Simulation summary

## H-terminated Si(110) (one H per surface Si atom), etch step (*Si)(*SiH)2SiF + HF(g) + H2O(g) → (*SiH)2SiF2 + *SiH + H2O(g) (HF breaking the Si-Si back bond, with H2O as the proton's relay), in-plane cell area of 1.25 nm²
r2SCAN+rVV10 results
remark: the saddle covers only part of the step
ZPE(TS) − ZPE(adsorbed reactant): 0.01 eV
zero-point energy correction to the TS energy with respect to the isolated reactants: 0.17 eV

## α-cristobalite SiO2(101) with 4.9 single silanols per nm², etch step (*O)SiF3 + HCl(g) → *OH + SiClF3(g) (HCl breaking the last Si-O back bond; once the site has reacted with 2 HF), 1.63 nm² cell
r2SCAN+rVV10 results
zero-point vibrational energy correction to the barrier from the adsorbed state: -0.03 eV
ZPE correction to the transition-state energy (vs. separated reactants): 0.03 eV
zero-point correction to the adsorption energy before reaction: 0.06 eV
ΔE_ZPE for the reaction, from isolated reactants to isolated products: 0.12 eV